DFT results

Q: What does r2SCAN+rVV10 on r2SCAN geometries give for an extra Ag atom in silicon-rich hydrogenated amorphous silicon nitride (SiN:H) with 13% H (charge 0, mean over cells' lowest sites) (remark: not checked against measurements; the glass is a bond-switching model; the guest binds to a flaw of the glass in some cells)?
A: The solution energy referenced to bulk Ag is 1.82 eV and the E_sol (ref. free Ag atom) is -1.35 eV.

Q: What does DFT-HSE06 give for a vacant O site with 2 N occupying 2 adjacent O sites, near the amorphous Al₂O₃/amorphous InGaZnO₄ interface (at a depth of 0.7 Å in amorphous InGaZnO₄ from interface 2) (remark: one site in one model; a metastable level; the glass itself may hold the carrier; involves a charge at which two N have bonded as N2 or its anion; the defect moves or rebonds away from this site; includes a wider rearrangement of the stack; this method missed its lab check)?
A: The ε(+2/+1) − E_VBM, a-InGaZnO₄ is 1.77 eV.